DFT results

## intermetallic Ba2Li6In (space group P-3m1), -3% [0001] uniaxial strain
r²SCAN results
remark: doubtful: the k-mesh, or the interpolation on it, may be too coarse
density of states N(E) averaged over approximately E_F ± 0.2 eV: 0.615 states/eV per atom

## intermetallic W3Ta2TiAl2 (space group Pm)
PET-OMat-S (machine-learned potential) results
polycrystalline shear modulus in the Voigt-Reuss-Hill approximation: 87.36 GPa
aggregate Young's modulus Y (VRH): 227.5 GPa
Poisson's ratio (Hill): 0.302
speed of sound (longitudinal, polycrystalline): 4.891 km/s
aggregate shear-wave velocity V_S: 2.604 km/s
θ_D from the mean sound velocity: 341.2 K

## Cu5Sn (space group C2/m)
r²SCAN results
mean atomic volume: 13.2 A^3/atom

## AuOSY (space group Cmme)
PBEsol results
remark: doubtful
hole effective mass (harmonic mean over directions): 0.287 m_0